Compound  Space group  Theory  Enthalpy of formation [eV/atom]
Sc5Co4Pb  P4/mmm  LDA  -0.42